First-principles data

With r²SCAN, we obtain for MgAg6In (#123) a density of states at the Fermi energy of 0.26 per eV per atom.